Simulation summary

diamond cubic Si, Fe in an interstitial position ($\mathrm{Fe_{i}}$), neutral charge state, spin magnetic moment 2 μ$_{B}$ by HSE06 (partly with r²SCAN force constants) + T-matrix and Boltzmann transport (remark: the same calculation in r2SCAN missed its lab check; leaves out scattering by the defect's spin or reorientation; from a small supercell, whose images affect the defect strongly) => defect concentration at which κ$_{latt}$(300 K) is 10% below its defect-free value 7.8e+18 cm⁻³, defect concentration at which κ$_{latt}$(300 K) is 50% below its defect-free value 1.4e+20 cm⁻³
2H-MoTe$_{2}$ (monolayer, free-standing), defect: CH_Te by dielectric-dependent range-separated hybrid r²SCAN (remark: a charge is only barely stable; such values missed their lab check) => E(+1/0) - E$_{VBM}$ 0.06 eV, E$_{CBM}$ - E(+1/0) 1.84 eV, position of the +1/0 defect transition level relative to E$_{vac}$ -5.34 eV